the gas-phase reaction C6H5NH2 + Si(OH)(OSiH3)3 → H2O + Si(OSiH3)3(NHC6H5) (second reactant: a molecular model of a lone silanol; surface modeled: silica) was studied in PW6B95-D3(BJ)//ωB97X-D3(BJ) (remark: not checked against measurements), where its ΔH‡(298 K) relative to separated reactants on the singlet surface equals 110.3 kJ/mol.
Within r2SCAN+rVV10//rev-vdW-DF2, the dissociation of adsorbed CH3CH(CH3)NC(CH2)NCH(CH3)CH3 into adsorbed CH3CH(CH3)NC(CH2)NC(CH3)CH3 and H on the Ni/Si-terminated NiSi(111) surface (remark: the same calculation in rev-vdW-DF2 missed its lab check; the barrier may be too low, as DFT didn't follow the whole path) is found to have a barrier height from the adsorbed reactant to the transition state of 1.32 eV.
polar orthorhombic (Pca21) HfO2 with Dy on 12.5% of the cation sites and compensating vacancies on 3.12% of the O sites (stress-free, one quasi-random Hf28Dy4O62 cell) was studied in DFT-PBEsol, where its mean static dielectric constant at fixed strain equals 23.6, its κ along the long axis a (static, fixed strain) equals 20.4, its static dielectric constant along b at fixed strain equals 23.9 and its static dielectric constant along the polar c axis at fixed strain equals 26.4.
Within scalar-relativistic r2SCAN, an isolated pair of neutral Pd and Hf atoms (lowest electronic state found, spin-unrestricted) is found to have a number of unpaired electrons (nα − nβ) at r = 1.5 Å of 2, a number of unpaired electrons (nα − nβ) at r = 1.6 Å of 2, a number of unpaired electrons (nα − nβ) at r = 1.8 Å of 2, a number of unpaired electrons (nα − nβ) at r = 2 Å of 2 and a number of unpaired electrons (nα − nβ) at r = 2.2 Å of 2.
Within PBE0-D3(BJ)//ωB97X-D3(BJ), gaseous Y(MeCp) (name: (methylcyclopentadienyl)yttrium) (remark: a ground state's spin is unsure) is found to have an Eel(S = 1) − Eel(S = 0) of 0.12 eV.
Within DLPNO-CCSD(T)/CBS//B3LYP-D4 plus ωB97M-V/SMD solvation, F⁻ attack on a GeH2(SiH3)-SiH3 cluster representing SiGe with Ge–Si bond rupture in aqueous medium (direct mechanism with no adduct intermediate, 3 additional explicit waters, etchant concentration 1 mol/L) (remark: this method missed its lab check; ωB97M-V's barriers for Ge and SiGe are far above those from measured etch rates) is found to have an activation free energy at 25 °C (largest rise from the reactants or any earlier minimum) of 187.1 kJ/mol and a base-10 logarithm of the per-bond Eyring rate in s⁻¹ at 25 °C and an etchant concentration of 1 mol L⁻¹ of -20.0.
Cu on Hf's site in HfZrO4 (Pc) (an ordered alloy, in its lowest form at each charge) was studied in DFT-r2SCAN (remark: the supercell may bias an open shell's anisotropy; not checked against measurements), where its P_min (q = -2, EF at VBM), lowest principal value of the elastic dipole tensor Pij (P > 0 for expansion) equals -3.1 eV, its middle principal elastic dipole moment at charge -2, Fermi level at VBM (sign convention: positive expands the crystal) equals 0.0 eV and its maximum eigenvalue of the elastic dipole tensor Pij for q = -2 and EF = E_VBM (positive = expansive) equals 7.9 eV.
Within r2SCAN+rVV10, the reaction B2H6(g) → BH3* + BH3(g) (dissociative adsorption; one BH3 stays on the Si rest atom) at an adatom and the nearest rest atom (bare Si and bare Si) on clean adatom-covered Si(111)-(2×2) surface (lateral cell area of 1.54 nm²) is found to have a ZPE correction to the adsorption energy of the unreacted adsorbed state of 0.03 eV and a ZPE(separated products) − ZPE(separated reactants) of -0.22 eV.